DFT results

compound	symmetry	system	functional	remark	result
MoO(OH)* decomposition to Mo(OH)* + O* over Mo/N-terminated β-Mo2N(001)	-	-	RPBE//rev-vdW-DF2	this method puts whole depositions too far uphill	ΔrE for separately adsorbed species 1.33 eV
amorphous SiO2	-	one HF molecule, at one cell's lowest site, centred 2.49 Å from the nearest atom of the undisturbed glass, closest contact H to O 1.60 Å	r2SCAN+rVV10	not checked against measurements; a learned potential made the glass	E(host + dissolved gas) − E(host) − E(free gas) -0.51 eV; solution-energy zero-point correction ΔE_ZPE 0.08 eV
Ru(0001) (clean)	-	band of the symmetric Ru-C stretch of CH3 bonded to three Ru (mixed with the skeletal bend at Ru bonded to C and 9 Ru; one mode per cell) at the reacting site before the step Me* + H* → CH4 (earlier: CH4 dissociates at a bond to H), simulation cell of 1.0 nm²	r2SCAN+rVV10	such values missed their lab check in r2SCAN+rVV10	harmonic vibrational frequency 385 cm-1; harmonic wavenumber ν̃ of the deuterated analogue (D instead of H) 365 cm-1
amorphous InGaZnO4 with a low mass density of 4.75 g cm⁻³	-	11 O atoms (those within 4 Å of the defect) at interstitial H (charge -1; as H on metal; nearest metals In at 1.9 Å, In at 2.1 Å, In at 2.8 Å, In at 2.8 Å and Zn at 2.9 Å)	r²SCAN	not checked against measurements; a learned potential made the glass; the structure isn't a minimum in HSE06; usually not the lowest form at this charge; without the cell's charged background, about 0.2 eV higher per unit of positive charge	average initial-state O 1s core-level binding energy shift relative to the same atoms in the defect-free structure -0.34 eV
reaction Ni(acac)2* + H* → Ni(acac)* + Hacac* on Ni/Si-terminated NiSi(111)	-	Hacac: acetylacetone (enol), acac: acetylacetonate	harmonic transition-state theory on optB88-vdW//rev-vdW-DF2	the same calculation in rev-vdW-DF2 missed its lab check on barriers; only an estimate, as no saddle converged	log10(k_rev/s⁻¹) at 300 °C, per site at unit coverages -4.6
reaction Ru(chd)* → Ru(cyclo[CH2CHCHCHCHCH])* + H* on Al-terminated RuAl(100)	-	chd: 1,3-cyclohexadiene	RPBE//rev-vdW-DF2	this method puts whole depositions too far uphill	ΔrE for separately adsorbed species 0.24 eV
H-terminated Si(111) (one H per surface Si atom)	-	etch step (*Si)Si(OH)3 + H2O(g) → *SiH + Si(OH)4(g) (H2O breaking the last Si-Si back bond; once the site has reacted with 2 H2O), in-plane cell area of 1.15 nm²	HSE06-D3(BJ)//r2SCAN+rVV10	r2SCAN+rVV10 missed its lab check on barriers	activation barrier relative to the adsorbed reactants 1.39 eV; TS energy relative to isolated reactants 0.92 eV
reaction Rh(CO)(PH3)(g) + e⁻ → Rh(CO)⁻(g) + PH3(g)	-	-	r2SCAN-D4//ωB97X-D3(BJ)	not checked against measurements	thermochemical threshold at 0 K 0.10 eV
Mg/V co-substituted wurtzite AlN with cation-site fractions of 33.3% Mg and 16.7% V	-	no applied stress, one SQS realization with cell contents Al24Mg16V8N48	r2SCAN+rVV10	this method missed its lab check	ε∞ (E ⊥ c) 5.84; high-frequency relative permittivity ε∞ along c 6.34
Si44N62H26 model of a-SiN:H with 20% hydrogen content	-	reaction Si-N + H2 → Si-H + H-N of one molecule with one Si-N bond, for one 1.71 Å Si–N linkage taken as typical, its target Si having 4 bonds to N and its leaving N bridging 3 Si at 111° and 131° to the linkage, with the molecule at the site before reaction	r2SCAN+rVV10	the glass is a bond-switching model	net atomic charge on the attacked Si (Bader) 3.09 e; partial charge (Bader) on the leaving N -2.32 e; Bader charge of the molecule-derived attacking H 0.01 e; net atomic charge of the transferred H from Bader analysis -0.04 e
WGe2	Pnma	r2SCAN-optimized geometry with lattice parameters b < a < c	HSE06	-	Sharvin conductance per unit area through the (111) plane 0.0823 ×10¹⁵ S/m²
amorphous Ta2O5 with 4.7 OH/nm²	-	reaction Ru(tmm)(CO)3 → Ru(tmm)(CO)2* + CO (Ru(tmm)(CO)3 = tricarbonyl(trimethylenemethane)ruthenium) at a full inhibitor layer of acetic acid (bound by AcOH + OH* → C2H3O2* + H2O; 3.9 per nm²), less one molecule per cell,, supercell area of 1.27 nm²	HSE06-D3(BJ)//r2SCAN+rVV10	not checked against measurements; from a constrained structure, not a true saddle; one patch of a glass that a learned potential made; the slab has a lower form	ETS relative to the separated reactants 0.77 eV; activation energy from the adsorbed state 2.03 eV; ΔETS = ETS(with inhibitor) − ETS(without inhibitor), best site on each surface 0.13 eV
gas-phase dissociation tBuSH → StBu + H	-	parent molecule: tert-butanethiol	B2GP-PLYP-D3(BJ)//ωB97X-D3(BJ)	not checked against measurements	D_0 3.62 eV
reaction MoH2Cp2* + H* → MoH2(Cp)* + CpH* on Si-terminated hexagonal MoSi2(10-11)	-	-	harmonic transition-state theory on optB88-vdW//rev-vdW-DF2	the same calculation in rev-vdW-DF2 missed its lab check on barriers; DFT didn't follow the whole path	log10 of the forward rate coefficient in s⁻¹ per surface site at 200 °C, for unit coverages of the reactants -1.2; log10 of the forward rate coefficient in s⁻¹ per surface site at 300 °C, for unit coverages of the reactants 1.2; log10 of the forward rate coefficient in s⁻¹ per surface site at 400 °C, for unit coverages of the reactants 3.0; log10(k_rev/s⁻¹) at 300 °C, per site at unit coverages -12.0
SrHfO3 perovskite (2 Sc_Hf + 1 O vacancy per 8 f.u.)	-	lowest-energy configuration found, zero stress, space group Pm, pseudocubic axes a ≤ b ≤ c, single-domain response at 0 K and constant strain	r2SCAN+rVV10 with PBEsol's Born charges and ε∞	not checked against measurements	dielectric constant along a between fields of ±1 MV/cm 26.6; polarization change ΔP along a under an applied field of 1 MV/cm 2.26 μC/cm²; ESD at 1 MV/cm along a 1.13 J/cm³
a-HfO2 (6.7 OH/nm²) with 1.7 HCl/nm² adsorbed	-	cell area 1.20 nm²	HSE06//r2SCAN+rVV10	one patch of a glass that a learned potential made	E_HOMO of the slab's top half (vs. vacuum level) -6.90 eV; conduction band minimum of the slab's upper half relative to vacuum -1.53 eV
TiN(111) + 1 ML O (next-layer N sites) + 1/3 ML H (on O)	-	Mo(CO)6 adsorbed, 10 Pa gas pressure, 0.93 nm² cell	transition-state theory on r2SCAN+rVV10	not checked against measurements	log10(equilibrium coverage) of the molecularly adsorbed species at 250 °C, as a fraction of sites and with reactions neglected -8.7
solid Si3NH9 (SMILES [SiH3]N([SiH3])[SiH3])	-	molecular crystal, space group P-1, Z = 2 in the primitive cell	rev-vdW-DF2	this method missed its lab check on differences between like compounds; probably too high, as the crystal has no thermal expansion or disorder	ΔS_sub(298 K, 1 bar) 188 J/(mol K)
transfer of one CH3C(CH2)CH3 ligand from adsorbed Rh(CH3C(CH2)CH3)(CO)2 onto the Al/Rh-terminated RhAl(110) surface to leave adsorbed Rh(CO)2	-	-	optB88-vdW//rev-vdW-DF2	the same calculation in rev-vdW-DF2 missed its lab check	forward barrier Ea,fwd, referenced to the adsorbed reactant 0.57 eV
interstitial O in a metal/insulator/metal stack of amorphous SiO2 between Ru(0001) electrodes, with 1.1 more O per nm²	-	3.5 angstrom beneath interface no. 1 within the electrode, 10.5×10¹³ per square centimetre	PBEsol	one site in one model	oxygen Bader charge -0.94 e
Al2O3 film on the Si(001) substrate	-	Al atom (bonded to 4 O at 1.73 to 1.78 Å; 6.9 Å into the amorphous Al2O3 from the interface) in a stack	r2SCAN ΔSCF on HSE06 geometries	atoms' shifts narrowly missed their lab check; one small model of the interface; the frozen core made Al's shifts 12% off in test molecules	core-level shift (CLS) of Al 2p from its mean binding energy at interior sites of the amorphous Al2O3 -0.40 eV
periodic bulk crystal of TiO2	I41/amd	etch reaction TiO2(s) + 4 Hacac(g) → Ti(acac)4(g) + 2 H2O(g)	r2SCAN+rVV10	-	overall energy of reaction per atom etched 0.71 eV
amorphous In2O3	-	O atom (bonded to 3 In; 3.06 Å from the defect) at an O vacancy (charge 0; the missing O was bonded to 3 In; nearest metals In at 1.7 Å, In at 2.1 Å, In at 2.3 Å, In at 3.3 Å and In at 4.0 Å)	r²SCAN	not checked against measurements; a learned potential made the glass; the structure isn't a minimum in HSE06; it may ionize in a larger cell; with the core hole its sign may differ	initial-state O 1s core-level binding energy shift relative to the O average in the defect-free film -0.11 eV; initial-state ΔBE(O 1s) vs. the same atom without the defect -0.01 eV
Hacac(ads) on Rh(211)	-	Hacac: acetylacetone (enol)	rev-vdW-DF2	this method missed its lab check on binding energies	harmonic ΔG_ads at 200 °C, 10 Pa -0.59 eV; harmonic ΔG_ads at 300 °C, 10 Pa -0.30 eV; harmonic ΔG_ads at 400 °C, 10 Pa -0.01 eV
hydroxylated α-Al2O3(0001) (15.3 bridging OH/nm²)	-	band of the Al-O stretch of OH bonded to two Al (2 modes per cell) at the reacting site before the step O-H* + O-MoF5* → (O)2MoF4* + HF (earlier: MoF6 binds at O-H and loses F as HF), simulation cell of 1.4 nm²	rev-vdW-DF2	not checked against measurements; less sure, as it couples to atoms that were held	IR intensity per cell with the field normal to the surface 4.1 km/mol
W(OH)⁻ formation by electron attachment to gas-phase WO(OH) with loss of a neutral oxygen atom	-	-	PBE0-D3(BJ)//ωB97X-D3(BJ)	not checked against measurements	thermochemical threshold at 0 K 6.79 eV
interstitial oxygen just below the Al/Sc-terminated (111) surface of Al3Sc	-	O areal density 1.1 nm⁻², energetically preferred site in the top 2.15 Å of the solid	rev-vdW-DF2	-	largest host-lattice atomic displacement u_max 0.38 Å; lattice distortion energy of the host 0.49 eV
bare AlN(10-10)	-	C atom (in C3H7O; bonded to H, O and 2 C) of reacted iPrOH (split into C3H7O (on Al) and H (on N)), coverage 1.08 per nm²	HSE06 ΔSCF on r2SCAN+rVV10 geometries	its lab check passed, but had no case like this; other products may be lower	C 1s BE (vs. E_vac of the adsorbate-free surface, one-point calibration to experiment) 290.91 eV
unmodified tantalum (110)	-	ordered monolayer of the carboxylic acid C9H18O2 (R-COOH → RCOO* + ½ H2, R = octyl), surface density 4.35 molecules per nm², 1 in each cell	BEEF-vdW on rev-vdW-DF2 geometries	not checked against measurements; a carboxylate has bent over, and binds through its carbon too	reaction energy per molecule relative to the uncoated surface and gas-phase molecules (negative = favorable) -3.30 eV
Cl⁻-induced Ge–O bond scission in the GeO2 model cluster Ge(OH)3-OGe(OH)3 in water	-	extra explicit waters: 3, etchant: 1 M, mechanism: associative	ωB97M-V/SMD//B3LYP-D4	this method missed its lab check	gas-phase electronic contribution to the activation free energy at 25 °C 83.7 kJ/mol; implicit-solvent correction to the activation free energy at 25 °C -7.3 kJ/mol; ΔZPE‡ at 25 °C -3.4 kJ/mol; ΔH_therm contribution to ΔG‡(25 °C) -0.3 kJ/mol; entropy term (-TΔS) of the free energy barrier at 25 °C -1.3 kJ/mol
otherwise H-terminated 4H-SiC(000-1)	-	reaction H(g) + F* → HF(g) (abstraction by a radical) at a surface C atom, hydrogen attached to an adjacent carbon atom, in-plane cell area 0.98 nm²	transition-state theory on RPBE//r2SCAN+rVV10	r2SCAN+rVV10 missed its lab check on barriers	log10 of the barrier-crossing rate in s⁻¹ per vacant site from the gas phase at 1100 °C and 1 Torr 4.4; log10 of the barrier-crossing rate in s⁻¹ per vacant site from the gas phase at 1350 °C and 1 Torr 4.7; log10 of the barrier-crossing rate in s⁻¹ per vacant site from the gas phase at 1600 °C and 1 Torr 4.9
amorphous In-Ga-Zn oxide (In:Ga:Zn = 4:1:1)	-	Zn atom (bonded to 4 O at 1.89 to 2.03 Å), defect-free, quenched sample 2	LAK on r2SCAN geometries	such values missed their lab check; a learned potential made the glass	C_Q(⁶⁷Zn) -20.7 MHz